amorphous InZnO_x (In/Zn = 2/1), In atom (with a share of the trapped electrons; neighbours O at 2.13, 2.13 and 2.33 Å; H at 2.24 Å; nearest metal In at 2.73 Å; 1.71 Å from the defect) at an O vacancy holding one H (charge -1; as H on metal; the missing O was bonded to 3 In; nearest metals In at 1.7 Å, In at 2.3 Å, In at 2.5 Å, In at 3.0 Å and In at 3.0 Å); HSE06 on r2SCAN geometries (remark: such values missed their lab check, which had only other elements; a learned potential made the glass; the structure isn't a minimum in HSE06; it may ionize in a larger cell; metals trap two of the electrons, and in HSE06 such forms are almost never as stable as charge +1); ¹¹⁵In quadrupole coupling C_Q (eQV_zz/h): -368 MHz; quadrupolar asymmetry parameter ηQ: 0.50
amorphous GaZnO_x (Ga/Zn = 1/1), O atom (bonded to 4 Zn; 3.20 Å from the defect) at an O vacancy (charge 0; the missing O was bonded to 2 Ga and 1 Zn; nearest metals Ga at 1.6 Å, Zn at 1.7 Å, Ga at 2.8 Å, Zn at 3.0 Å and Ga at 3.2 Å); HSE06 on r2SCAN geometries (remark: such values missed their lab check; a learned potential made the glass); ¹⁷O C_Q: -3.96 MHz
the reaction Si3H8* → SiH3SiHSiH3* + H* on Si-terminated MnP-type RhSi(011) (axes b < a < c) precovered with 8.8 Cl per nm², 1.58 nm² cell; harmonic transition-state theory on RPBE//rev-vdW-DF2 (remark: the barrier may be far too high, as the path may not begin at the reactant's lowest pose; the layer rearranges into a higher form than its reference, and a lower one may exist; the barrier may be too low, as DFT didn't follow the whole path; the reactant is unbound in this method, so this means little); log10 kf(200 °C) in s⁻¹: 0.7; log10 kf(300 °C) in s⁻¹: 2.7; log10 kf(400 °C) in s⁻¹: 4.1
monoclinic HfO2 (P21/c, monoclinic), Mg-C pair (Mg_Hf–C_O), charge 0, spin 1, on the O site with 3 Hf at a mean 2.08 Å, about C1 symmetry, nucleus: Hf with 6 O at 2.09 to 2.18 Å and 1 C at 2.34 Å, 2.34 Å from the atom with the most spin; r2SCAN on HSE06 geometries (remark: the ground state is unsure; the isotropic part lacks core polarization); isotropic component of the ¹⁷⁷Hf hyperfine tensor: 46.3 MHz; ¹⁷⁷Hf anisotropic hyperfine parameter b (A∥ = a + 2b): 4.66 MHz
amorphous In-Ga-Zn oxide (In:Ga:Zn = 5:1:3), In atom (bonded to 6 O; 2.97 Å from the defect) at interstitial H (charge +1; as a hydroxyl; nearest metals Zn at 2.4 Å, Ga at 2.4 Å, In at 2.4 Å, In at 2.5 Å and Zn at 2.6 Å); LAK on r2SCAN geometries (remark: such values missed their lab check, which had only other elements; a learned potential made the glass); ¹¹⁵In quadrupole coupling C_Q (eQV_zz/h): -155 MHz
gas-phase protolysis Rh(CH2CHCHCH2)Cp + PH3 → Rh(CH2CHCHCH2)(PH2) + CpH; ωB97M-V//ωB97X-D3(BJ) (remark: this method missed its lab check on transition metals' reaction enthalpies); ΔHr(T = 298 K): 178.0 kJ mol⁻¹; reaction Gibbs energy ΔrG at 100 °C and 1 bar: 161.8 kJ mol⁻¹; reaction Gibbs energy ΔrG at 200 °C and 1 bar: 157.4 kJ mol⁻¹; reaction Gibbs energy ΔrG at 300 °C and 1 bar: 152.9 kJ mol⁻¹; reaction Gibbs energy ΔrG at 400 °C and 1 bar: 148.4 kJ mol⁻¹
gaseous BPhCl2, name: dichloro(phenyl)borane; binary-encounter-Bethe (BEB) theory on G0W0 levels//ωB97X-D3(BJ) (remark: not checked against measurements); electron-impact TICS at 10 eV: 0.112 Å²; electron-impact TICS at 12 eV: 0.829 Å²; electron-impact TICS at 15 eV: 3.29 Å²; electron-impact TICS at 20 eV: 8.29 Å²; electron-impact TICS at 30 eV: 15.4 Å²; electron-impact TICS at 50 eV: 21.1 Å²
non-crystalline In–Ga–Zn oxide with [In]:[Ga]:[Zn] = 3:1:1, O atom (neighbours Zn at 1.90 Å (which has 4 O), Zn at 1.91 Å (5 O), In at 2.01 Å (4 O); 1.8 Å from the defect) at an O vacancy with one H 4.0 Å away (charge -1; as H on metal; the missing O was bonded to 2 In and 2 Zn; the metals nearest to the vacant site are Ga at 1.6 Å, In at 1.6 Å, Zn at 2.1 Å, Ga at 3.2 Å and Zn at 3.4 Å); HSE06 ΔSCF on r2SCAN geometries (remark: not checked against measurements; a learned potential made the glass; it may ionize in a larger cell; metals trap two of the electrons, and in HSE06 such forms are almost never as stable as charge +1; without the cell's charged background, about 0.2 eV higher per unit of positive charge); O 1s binding energy relative to the average for oxygen in the defect-free film: -1.44 eV
tetragonal SrTiO3 (I4/mcm), Cr on Ti's site, net spin 2 μB at charge 0 and 3 μB at charge -1; DD-r2SCAN (remark: depends on the cell's size; may include a distortion of the host itself; such values missed their lab check); E(q = 0, Req of q = -1) − E(q = 0, Req of q = 0): 1.05 eV; Huang–Rhys factor in charge state 0, starting from the geometry of charge state -1: 23; ħω_eff, charge state q = 0, along the 0/-1 configuration coordinate: 37 meV; E(q = -1, Req of q = 0) − E(q = -1, Req of q = -1): 1.20 eV; Huang–Rhys factor in charge state -1, starting from the geometry of charge state 0: 26; ħω_eff, charge state q = -1, along the 0/-1 configuration coordinate: 39 meV
O dangling bond backed by one Al near the amorphous Al2O3/monolayer WSe2 interface, 1.1 Å into the amorphous Al2O3 from interface 2, total charge 0, reaction: O-H → bare O + H on a nearby anion; RPBE (remark: one path at one site in one model; not checked against measurements); Ea,fwd: 0.81 eV; barrier height for the reverse reaction: 0.11 eV; reaction energy ΔEr (EFS − EIS): 0.70 eV
amorphous GaZnO_x (Ga/Zn = 2/1), O atom (bonded to 2 Ga and 1 Zn; 3.57 Å from the defect) at interstitial H (charge -1; as a hydroxyl; nearest metals Ga at 2.4 Å, Zn at 2.7 Å, Ga at 2.8 Å, Ga at 3.0 Å and Ga at 3.0 Å); r2SCAN (remark: such values missed their lab check; a learned potential made the glass; metals trap two of the electrons); ¹⁷O C_Q: 4.55 MHz; quadrupolar asymmetry parameter ηQ: 0.42
rutile GeO2, Au atom occupying a Ge lattice site (Au_Ge), charge 0, spin 1/2, about C2h symmetry, nucleus: Au with 6 O at 1.96 to 2.10 Å, part of the defect and with the most spin; PBEsol on HSE06 geometries (remark: transition-metal guests' couplings missed their lab check; the orbital term is left out, and may be large); isotropic hyperfine parameter a for ¹⁹⁷Au: -76.8 MHz; b(¹⁹⁷Au) (A∥ = A_iso + 2b): 18.3 MHz
amorphous In-Zn oxide (In:Zn = 1:5), Zn atom (bonded to 4 O; 3.94 Å from the defect) at an O vacancy (charge +2; the missing O was bonded to 4 Zn; nearest metals Zn at 1.9 Å, Zn at 1.9 Å, Zn at 2.1 Å, Zn at 2.3 Å and Zn at 3.4 Å); r2SCAN (remark: not checked against measurements; a learned potential made the glass; includes a lasting rearrangement of the glass; without the cell's charged background, about 0.2 eV higher per unit of positive charge; with the core hole its sign may differ); initial-state Zn 1s core-level shift (CLS) from the mean Zn binding energy in the defect-free film: -0.12 eV; ΔEB(Zn 1s, initial state) with respect to the same site in the defect-free cell: 0.05 eV
SiO2(101) (α-cristobalite, 4.9 single silanols/nm²), band of the torsion of OH bonded to Si (one mode per cell) at the reacting site before the step O-HfBr3* + H2S → O-HfBr2(SH)* + HBr (earlier: HfBr4 binds at O-H and loses Br as HBr), cell covering 1.6 square nanometres; HSE06-D3(BJ) (remark: such values missed their lab check in r2SCAN+rVV10); wave number (harmonic): 488 cm^-1
B diffusion along the coincidence interface of Ru(0001) with Si-terminated 3C-SiC(111), matched at 4:3 surface cells, rotated by 30°, SiC strained by 1.4% and 1.4%; r2SCAN (remark: this method missed its lab check; an idealized interface); interstitial B migration energy along [2-1-10]: 2.15 eV; interstitial B migration energy along [01-10]: 2.15 eV
MgO (Fm-3m), N on O's site next to a vacancy of O, charge +2, spin 1/2, about C2 symmetry, nucleus: O with 6 Mg at 2.09 to 2.12 Å, 3.03 Å from the atom with the most spin, mean of 2 alike; r2SCAN on HSE06 geometries; ¹⁷O quadrupole coupling constant: -0.23 MHz; ∫(ρ↑ − ρ↓) dV over the atom's Voronoi cell: 0.016 electrons
reaction Al(CH3CH(CH2)CH3)2(dmap)* → Al(CH3CH(CH2)CH3)(dmap)* + CH3CH(CH2)CH3* on Al-terminated Ni2Al3(10-11), dmap: 1-dimethylamino-2-propoxide; harmonic transition-state theory on r2SCAN+rVV10//rev-vdW-DF2 (remark: the same calculation in rev-vdW-DF2 missed its lab check on barriers); log10 kf(200 °C) in s⁻¹: 8.4; log10 kf(300 °C) in s⁻¹: 9.1; log10 kf(400 °C) in s⁻¹: 9.6; log10 of the reverse reaction rate per site in s⁻¹ at unit coverages and 300 °C: 1.2; log10 of the reactive uptake coefficient per gas-surface collision at T = 300 °C: 0.0
hydroxylated wurtzite ZnO(0001) (5.6 bridging OH/nm²), C atom (bonded to 3 H and N; one of 2 alike) of intact adsorbed SiMe3(NMe2), surface concentration Γ = 0.92 nm⁻²; PBEsol ΔSCF on r2SCAN+rVV10 geometries (remark: its lab check passed, but had no case like this; the slab has an unscreened polarization field; the slab's own field lowers the top's lines by roughly 0.2 eV against the substrate's; a bond of the surface opens); C 1s core-level binding energy (CLBE, from the surface's pre-adsorption vacuum level, aligned to one measured peak): 289.22 eV
amorphous In-Ga oxide (In:Ga = 1:1), O atom (neighbours Ga at 1.90 Å (which has 3 O), In at 2.10 Å (6 O), In at 2.17 Å (6 O); 2.13 Å from the defect) at an O vacancy (charge 0; the missing O was bonded to 1 In and 2 Ga; nearest metals Ga at 1.5 Å, Ga at 1.7 Å, In at 2.3 Å, In at 3.5 Å and In at 3.6 Å), 1 eV broadening, energy scale calibrated to ZnO's measured peak; LAK with a full core hole on r2SCAN geometries (remark: not checked against measurements; a learned potential made the glass); cross section at the 1st of 4 maxima in the O K-edge NEXAFS spectrum: 0.74 Mb; O K-edge XAS intensity at the top of peak 2 of 4 (as a cross section): 0.71 Mb; oxygen K-edge X-ray absorption cross section at peak 3 of 4: 0.77 Mb; σ_peak (O K-edge, peak 4 of 4): 0.33 Mb
theta-Al2O3 (C2/m), Mg on Al's site next to Si on Al's site, in its lowest form at each charge; DD-r2SCAN (remark: the pair may not be bound; not checked against measurements); ΔV_rel (q = -2, EF = EV): 9.3 Å3; relaxation volume of the defect with charge -2, electron chemical potential at the CBM: -5.1 Å3; formation energy shift per percent of tensile biaxial (001) strain, q = -2, at EF = EV: -98 meV/%; first derivative of the defect formation energy with respect to tensile strain, [100] uniaxial stress, q = -2, Fermi level pinned at the top of the valence band: -80 meV/%
[As(H2PO4)2(OH)4]− in water, octahedral, singlet, ligand bound by 2 phosphoryl O, protonated at phosphoryl O ×4; ligand, in any protonation state: phosphate; B3LYP-D4/C-PCM with 12 explicit outer waters; average As–O(phosphoryl) bond length: 1.898 Å; ⟨r(As–OOH)⟩: 1.824 Å; number of H-bonds donated to outer-shell waters: 5; count of accepted hydrogen bonds from outer-sphere water: 6
R3m phase of InGaZnO4 with lanthanum impurities occupying 6.25% of the gallium lattice sites (7.7×10²⁰ per cm³), crystalline, Ga and Zn in distinct layers, ordered neutral dopants, lattice constants fixed at pristine r2SCAN values, SOC neglected; LAK on r2SCAN geometries (remark: not checked against measurements); number of free carriers each dopant contributes to the host bands: 0.00
LaF3(0001), ligand transfer F* + HfCl4 → Cl* + HfFCl3, which hands Cl to a top La atom (originally bonded to 9 F), 1.33 nm² cell; transition-state theory on HSE06-D3(BJ)//r2SCAN+rVV10 (remark: r2SCAN+rVV10 missed its lab check on barriers; a higher saddle may lie on the way; a lower path may exist; the products lie above the transition state); log10 of the rate coefficient in s⁻¹ for crossing the activation barrier from the adsorbed state, 150 °C: 7.1; log10 of the rate coefficient in s⁻¹ for crossing the activation barrier from the adsorbed state, 250 °C: 8.2; log10 of the rate coefficient in s⁻¹ for crossing the activation barrier from the adsorbed state, 350 °C: 8.9
reaction Ru(dmbd)(CO)3* → Ru(CH3C(CH)C(CH2)CH3)(CO)3* + H* on Al/Ru-terminated RuAl(110), dmbd: 2,3-dimethylbutadiene; r2SCAN+rVV10//rev-vdW-DF2 (remark: this method puts whole depositions too far uphill; the slab's lower magnetic state isn't used); reaction energy with each species adsorbed separately: -1.13 eV
fluorine incorporated in place of oxygen in an amorphous oxide of In, Ga and Zn in the atomic ratio 1:3:6, fourfold oxygen site, bonds of 1.92 and 1.97 Å to Zn, 2.03 Å to Ga and 2.23 Å to In before defect formation; HSE06 (relaxed in HSE06) (remark: a learned potential made the glass; not checked against measurements; one site in one model; a lower form of another sort isn't counted); Fermi level, counted upwards from the conduction band minimum, at which the ion takes two electrons and parts into a neutral O vacancy and a distant ion (charge +1): 0.39 eV
monoclinic Ga2O3, Zn-Mg pair (Zn_Ga–Mg_Ga), charge -1, spin 1/2, on the Ga site with 4 O at a mean 1.84 Å and the Ga site with 6 O at a mean 2.00 Å, about C1 symmetry, nucleus: Ga with 6 O at 1.94 to 2.10 Å, 3.4 Å from the atom with the most spin; r2SCAN on HSE06 geometries (remark: the isotropic part lacks core polarization; in a test radical the isotropic part was over 25% off the all-electron value); A_iso(⁶⁹Ga): -14.7 MHz; anisotropic part (A∥ − a_iso)/2 of the ⁶⁹Ga hyperfine interaction: 0.40 MHz
HfH(NH2)F(ads) → Hf(NH2)F(ads) + H(ads) on HfN(100) with mixed Hf/N termination; harmonic transition-state theory on RPBE//rev-vdW-DF2; log10 kf(200 °C) in s⁻¹: 6.5; log10 kf(300 °C) in s⁻¹: 7.7; log10 kf(400 °C) in s⁻¹: 8.6; log10 of the reverse reaction rate per site in s⁻¹ at unit coverages and 300 °C: 9.0
hydroxylated monoclinic ZrO2(-111), with 4.5 bridging OH per nm², C atom (bonded to O and Ru; one of 3 alike) of intact adsorbed tricarbonyl(1,3-cyclohexadiene)ruthenium, coverage 0.75 per nm²; PBEsol ΔSCF on r2SCAN+rVV10 geometries (remark: its lab check passed, but had no case like this); C 1s core-level binding energy (CLBE, from the surface's pre-adsorption vacuum level, aligned to one measured peak): 292.42 eV
transition state of the gas-phase ligand exchange WOF4 + SiH3N(CH3)2 → WO(N(CH3)2)F3 + SiH3F, on the singlet potential energy surface; ωB97X-V; length of the developing silicon–fluorine bond: 1.79 Å; Si–F Mayer bond order (forming bond): 0.64
amorphous In-Ga oxide (In:Ga = 3:1), Ga atom (bonded to 4 O; 2.01 Å from the defect) at an O vacancy (charge +2; the missing O was bonded to 2 In and 2 Ga; nearest metals Ga at 2.0 Å, Ga at 2.1 Å, In at 2.6 Å, In at 2.7 Å and In at 3.6 Å); r2SCAN (remark: not checked against measurements; a learned potential made the glass; without the cell's charged background, about 0.2 eV higher per unit of positive charge; with the core hole its sign may differ); initial-state Ga 1s core-level shift (CLS) from the mean Ga binding energy in the defect-free film: 0.19 eV; ΔEB(Ga 1s, initial state) with respect to the same site in the defect-free cell: 0.22 eV
CoH(PF3)4 adsorbed on Si-terminated CoSi2(111) precovered with 8.1 H per nm², 1.49 nm² of surface per periodic cell; rev-vdW-DF2 (remark: the layer has a lower arrangement that the search missed); net Bader charge of the adsorbate: -0.12 e; change in surface work function after adsorption: 0.16 eV; highest harmonic vibrational frequency of the adsorbate: 1879 cm^-1
non-crystalline In–Ga–Zn oxide with [In]:[Ga]:[Zn] = 4:1:1, O atom (bonded to 4 In; 3.60 Å from the defect) at an O vacancy holding one H (charge -1; as H on metal; the missing O was bonded to 4 In; nearest metals In at 1.9 Å, In at 1.9 Å, In at 2.2 Å, In at 2.7 Å and In at 3.9 Å); HSE06 on r2SCAN geometries (remark: such values missed their lab check; a learned potential made the glass; it may ionize in a larger cell; metals trap two of the electrons, and in HSE06 such forms are almost never as stable as charge +1; the sign means little, as η is near 1); ¹⁷O C_Q: -3.35 MHz